Computed values

At the r2SCAN molecular dynamics level, the recoil ejection of Si(NH2) from the surface of non-crystalline Si2N2O carrying NH2 (1.7 per nm²), OH (3.4 per nm²) and NH (3.4 per nm²) (kick along the outward normal to the group Si(NH2) as a whole, which has 2 Si-O and 1 Si-N bonds to the surface and whose Si lies 2.33 Å below the highest atom, 1.18 nm² cell at 0 K, one trajectory after a recoil of 21.56 eV) (remark: a learned potential made the glass) shows a max. Si(NH2) restoring force of 12.15 eV/Å, a Si(NH2) height relative to its initial position at maximum force of 0.940 Å, an off-normal angle of the Si(NH2) trajectory as it gets clear of the surface of 14 °, an E∥ of Si(NH2) as it clears the surface of 0.13 eV, a rotation-vibration kinetic energy of the Si(NH2) fragment as it breaks free of the surface of 0.28 eV and a slab KE as the Si(NH2) fragment clears the surface of 4.42 eV.